DFT results

B on Si's site next to In on Si's site in diamond cubic Si in Fd-3m (charge -1, spin 1/2, about C3v symmetry, nucleus: Si with 4 Si at 2.36 Å, 5.69 Å from the atom with the most spin, mean of 3 alike) was studied in DD-PBE0 on HSE06 geometries, where its net spin on the atom (in its Voronoi cell) equals 0.013 electrons.